| compound | case | method | remark | Ge 3d5/2 BE (vs. E_vac of the adsorbate-free surface, one-point calibration to experiment) [eV] | ΔBE(Ge 3d5/2) vs. the substrate peak [eV] |
|---|---|---|---|---|---|
| bare Ge(100) p(2×2) surface with tilted dimers | surface Ge atom (bonded to 3 Ge, and to C of the adsorbate; 0.4 Å below the adsorbate-free surface's top heavy atom; one of 2 alike) beside the adsorbed product of the step AlMe2* → AlMe* + Me* (earlier: AlMe3 monomer dissociates at its bond to Me), coverage 0.78 per nm² | HSE06 ΔSCF on r2SCAN+rVV10 geometries | its lab check passed, but had no case like this; a 3p hole stands in for the 3d one; the product may have lower forms | 33.84 | 0.02 |
| bare Si0.5Ge0.5(100), with buckled dimers (p(2×2)) | surface Ge atom (bonded to Si and 2 Ge, and to Mo of the adsorbate; 0.5 Å below the adsorbate-free surface's top heavy atom) beside intact adsorbed MoO2Cl2, coverage 0.82 per nm² | PBEsol ΔSCF on r2SCAN+rVV10 geometries | its lab check passed, but had no case like this; one random arrangement of the alloy; a 3p hole stands in for the 3d one; at best metastable, as a reacted form is lower | 33.85 | -0.08 |